1. monoclinic WTiNbSi6 [P2, #3]: r2SCAN mean bond length between the Nb site and its 10 nearest neighbours 2.672 Å
2. ZrNbSi4 [P2/c]: PBEsol mean bond length between the Nb site and its 10 nearest neighbours 2.745 Å
3. monoclinic MoVNbSi6 [P2, #3]: PBE mean bond length between the Nb site and its 10 nearest neighbours 2.662 Å
4. monoclinic NbW3Si8 [P2/m, #10]: r2SCAN mean bond length between the Nb site and its 10 nearest neighbours 2.635 Å
5. Nb2MoGeSi5 [Cm]: PBEsol mean bond length between the Nb site and its 10 nearest neighbours 2.684 Å